Computed values

Crystal & Method & Remark & Electron barrier [eV] & Hole barrier [eV] \\
\hline
FeGe on AlGaAs2(001) & r2SCAN with HSE06 band edges & this method failed a lab check: a barrier's change between two contacts on one III–V crystal; this method failed a lab check: a barrier's change between two nitrides or other such compounds on Si or Ge & 0.95 & 0.79 \\
interface between Ca and InAs(110) & r2SCAN with HSE06 band edges & this method failed a lab check: a barrier's change between two contacts on one III–V crystal; this method failed a lab check: a barrier's change between two nitrides or other such compounds on Si or Ge & -0.35 & 0.60 \\
β-Mo2N(001) deposited on cubic Sc2O3(100) & r2SCAN+rVV10 with HSE06 band edges & this method failed a lab check: a barrier's change between two metals on one substrate & 1.63 & 4.06 \\
rutile IrO2(101) deposited on TiO2(101) [P42/mnm] & r2SCAN+rVV10 with HSE06 band edges & this method failed a lab check: a barrier's change between two metals on one substrate & 1.48 & 1.89 \\
interface between Sb and Ge(110) & r2SCAN with HSE06 band edges & - & 0.51 & 0.14 \\
antifluorite Ir2P(111) deposited on scheelite CaWO4(101) & r2SCAN+rVV10 with HSE06 band edges & this method failed a lab check: a barrier's change between two metals on one substrate & 1.94 & 3.64 \\
interface between Ta3B4 and Cd2SeTe(001) & r2SCAN with HSE06 band edges & this method failed its lab check & 0.07 & 1.03 \\
cubic Fe(111) deposited on monoclinic V2O5(001) & r2SCAN+rVV10 with HSE06 band edges & this method failed a lab check: a barrier's change between two metals on one substrate & 0.33 & 2.50 \\